Calculated properties

formula & case & method & remark & reaction energy (from the separated reactants to the adsorbed products) [eV] & reaction energy (from the separated reactants to the separated products) [eV] \\
\hline
clean Ru(0001) & reaction [C6H6N]* + Ru(dmbd)(CO)3 → [C6H6N]Ru(dmbd)(CO)2* + CO (Ru(dmbd)(CO)3 = tricarbonyl(2,3-dimethylbutadiene)ruthenium) at a full inhibitor layer of aniline (bound by aniline → C6H6N* + ½ H2; 1.9 per nm²), surface cell area 1.57 nm² & rev-vdW-DF2//r²SCAN+rVV10 & not checked against measurements & -1.62 & 0.42 \\